| compound | system | method | remark | initial-state O 1s binding-energy shift (relative to its element's mean in the defect-free film) [eV] | initial-state O 1s binding-energy shift (relative to the same atom without the defect) [eV] |
|---|---|---|---|---|---|
| InGaZnO₄ in the amorphous phase | O atom (bonded to 2 In, 1 Ga and 1 Zn; 3.70 Å from the defect) at interstitial H (charge +1; as a hydroxyl; nearest metals Zn at 2.5 Å, Zn at 2.5 Å, In at 2.6 Å, In at 2.8 Å and In at 3.1 Å) | r²SCAN | not checked against measurements; a learned potential made the glass; includes a lasting rearrangement of the glass; without the cell's charged background, about 0.2 eV higher per unit of positive charge; with the core hole its sign may differ | 0.49 | 0.01 |